{"formula": "wurtzite AlN co-doped with In (4.17% of cation sites) and Lu (4.17% of cation sites)", "case": "cell and ions relaxed to zero stress, one Al44In2Lu2N48 SQS cell, single ferroelectric domain", "xc": "LDA", "remark": "the same calculation in r2SCAN+rVV10 missed its lab check", "piezoelectric charge coefficient (d33) [pm/V]": 7.0, "piezoelectric charge coefficient (d31) [pm/V]": -2.9, "piezoelectric charge coefficient (d15) [pm/V]": -3.4, "piezoelectric strain coefficient d33,f of a laterally clamped film, along c [pm/V]": 4.96}
{"formula": "H-covered Si(110)", "case": "reaction SnCl4(g) + H* → SnCl3* + HCl(g) (exchange with a surface group; the two bonds swap partners) at a surface Si atom, 1.25 nm² cell", "xc": "HSE06-D3(BJ)//r2SCAN+rVV10", "remark": "not checked against measurements", "activation barrier from the adsorbed state [eV]": 1.84, "transition state energy with respect to the isolated reactants [eV]": 1.36, "activation energy of the reverse reaction starting from the adsorbed products [eV]": 1.97, "ΔE‡_overall, largest rise from any state to a subsequent one, desorption step included [eV]": 1.84}
{"formula": "amorphous MoO3 with 4.1 OH per nm² (a model of molybdenum's native oxide)", "case": "reaction O-H* + MoO2(acac)2 → O-MoO2(acac)* + Hacac (MoO2(acac)2 = bis(acetylacetonato)dioxomolybdenum), 1.46 nm² cell, gas at 10 Pa", "xc": "transition-state theory on HSE06-D3(BJ)//r2SCAN+rVV10", "remark": "r2SCAN+rVV10 missed its lab check on sticking probabilities; from a constrained structure, not a true saddle; one patch of a glass that a learned potential made; with estimated vibrations", "kB T² d ln k/dT for the reaction from the adsorbed state at 250 °C [eV]": 1.55, "base-10 logarithm of the unimolecular rate constant from the adsorbed state in s⁻¹ at 250 °C": -3.8, "log kb (base 10, backward reaction, s⁻¹) at 250 °C": 1.6, "log10 γ (γ = reaction probability per collision) at 250 °C": -7.6}
{"formula": "initially clean Ge(100)-p(2×2) with buckled dimers after adsorption of 6.3 Br atoms per nm²", "case": "removal of one surface atom as GeBr2(g), surface unit cell of 1.28 nm²", "xc": "r2SCAN+rVV10", "remark": "not checked against measurements; an upper bound", "E_removal (easiest site found, any ligands from the surface) [eV]": 3.82}
{"formula": "HfSi2", "sg": "Cmcm", "case": "interstitial Hf", "xc": "r²SCAN", "remark": "not checked against measurements; its lowest form is Hf on Si's site plus Si interstitial", "E_f,eff (300 °C, stoichiometric composition) [eV]": 6.36, "association energy (Hf on Si's site and Si interstitial, positive if bound) [eV]": 0.60}
{"formula": "binding of C3H4O4 to [B(OH)3] in water to give [B(C3H3O4)(OH)2(H2O)]", "case": "ligand, in any protonation state: malonate", "xc": "ωB97M-V/C-PCM//B3LYP-D4 with no outer waters", "remark": "not checked against measurements, and ωB97M-V/SMD's mean absolute error on binding constants is 8.1 log units", "log10 equilibrium constant (25 °C)": -9.3}
{"formula": "Ga dangling bond back-bonded to three N atoms near the interface of Si3N4 on the polar faces of Al0.25Ga0.75N", "case": "site in Al0.25Ga0.75N, distance to interface 1 = 0.6 Å, Al0.25Ga0.75N(0001) metal face next to Si3N4", "xc": "HISS", "remark": "one site in one model; the defect moves or rebonds away from this site; the same calculation in HSE06 failed its lab check on Si and SiC", "E(+1/-1) − EV, with EV of Al0.25Ga0.75N [eV]": 3.15}
{"formula": "cubic indium phosphide", "sg": "F-43m", "case": "native phosphorus interstitial (P_i), charge +2, spin 1/2, about C3v symmetry, nucleus: In with 4 P at 2.54 to 2.63 Å, 3.42 Å from the atom with the most spin, mean of 3 alike", "xc": "HSE06", "remark": "this charge is never the stable one; the isotropic part lacks core polarization", "Fermi contact hyperfine parameter a of ¹¹⁵In [MHz]": 83.2, "axial hyperfine parameter b for indium-115 (with A∥ = a + 2b) [MHz]": 6.44}
{"formula": "cation-deficient wurtzite Al0.67Sc0.33N with 4.17% of cation sites vacant to compensate O on 12.5% of anion sites", "case": "cell and ions relaxed to zero stress, one Al30Sc16N42O6 SQS cell, single ferroelectric domain", "xc": "LDA", "remark": "not checked against measurements", "piezoelectric modulus e33 [C/m²]": 2.72, "piezoelectric modulus e31 [C/m²]": -0.68, "piezoelectric modulus e15 [C/m²]": -0.23, "effective e31 of a clamped film [C/m²]": -2.66}
{"formula": "Cu(vtms) adsorbed on Al-terminated θ-CuAl2(001)", "case": "vtms: vinyltrimethylsilane, SiC5H12", "xc": "rev-vdW-DF2", "remark": "this method missed its lab check", "ΔEf [Cu(s), CH4(g), SiH4(g), H2(g) reference] [eV]": 2.26}
{"formula": "gas-phase dissociative electron attachment e⁻ + ZnMe(NEt2) → Zn(NEt2)⁻ + CH3", "xc": "PBE0-D3(BJ)//ωB97X-D3(BJ)", "remark": "not checked against measurements", "thermodynamic threshold energy at 0 K [eV]": 1.92}
{"formula": "pair of neutral P and Bi atoms in vacuum", "case": "CM-frame energies, classical scattering off the repulsive wall of the lowest electronic state found", "xc": "scalar-relativistic Hartree-Fock", "remark": "not checked against measurements", "diffusion cross section at 100 eV [Å²]": 4.60, "diffusion cross section at 300 eV [Å²]": 2.77, "diffusion cross section at 1000 eV [Å²]": 1.47, "diffusion cross section at 3000 eV [Å²]": 0.737}
{"formula": "orthorhombic antipolar HfO2 (space group No. 61, Pbca) containing manganese on 9.38% of its cation sites and charge-balancing oxygen vacancies on 4.69% of its O sites", "case": "stress-free, Hf29Mn3O61 SQS supercell, one configuration", "xc": "r²SCAN", "remark": "not checked against measurements", "theoretical band gap (counting any defect levels) [eV]": 2.18}
{"formula": "α-cristobalite SiO2(101) with 4.9 single silanols per nm²", "case": "surface O atom (bonded to H and Si, and to Hf of the adsorbate; level with the adsorbate-free surface's top heavy atom) beside the adsorbed product of the step Hf-O-H* + SiH3(NiPr2) → Hf-O-SiH3* + HNiPr2 (earlier: HfCl4 binds at O-H and loses Cl as HCl, then H2O replaces the grafted group's Cl with OH, releasing HCl (three times)), coverage 0.61 per nm²", "xc": "r2SCAN ΔSCF on r2SCAN+rVV10 geometries", "remark": "its lab check passed, but had no case like this; the product may have lower forms", "EB(O 1s) (adsorbate-free surface E_vac = 0, calibrated to one experimental line) [eV]": 539.68, "O 1s binding energy shift relative to the substrate peak [eV]": 1.71, "initial-state component of the O 1s binding energy shift with respect to the substrate line [eV]": 1.41, "O 1s XPS shift due to final-state effects, measured from the substrate's own peak [eV]": 0.30}
{"formula": "the gas-phase reaction IrF4 → IrF3 + F", "xc": "RPBE//PBE0-D3(BJ)", "remark": "not checked against measurements", "reaction enthalpy at 298 K [kJ/mol]": 393.0}
{"formula": "clean W(110) surface", "case": "reaction HfCl4 → HfCl3* + Cl* at a full inhibitor layer of trimethylamine (bound by NMe3 → C3H8N* + ½ H2; 3.4 per nm²), less one molecule per cell,, A = 1.48 nm², P = 10 Pa", "xc": "transition-state theory on rev-vdW-DF2//r2SCAN+rVV10", "remark": "not checked against measurements; the inhibitors move aside, over an unknown barrier; with estimated vibrations", "log kb (base 10, backward reaction, s⁻¹) at 250 °C": 12.5, "log₁₀ of the forward reaction rate per surface site (s⁻¹) at 250 °C, back reaction ignored": 4.1}